Computed values

HSE06 predicts that Ni5SnP (P4/mmm) has a formation energy from the elements of -0.40 eV atom⁻¹.
OFR2 gives tetragonal Pt4Cu3Al (I4/mmm, no. 139) ((001)-plane biaxial strain: +2%) a calculated bandgap of 0.00 eV.
r2SCAN gives rhombohedral CaBi2HfO6 (R3, no. 146) a lattice parameter a of 5.902 Å, a c-axis length of 14.81 Å, a density of 8.166 g/cc and an average distance from each atom to its closest neighbor of 2.150 Å.
r2SCAN gives Ti6W5Ru (Immm) a V/N of 15.7 Å³ per atom.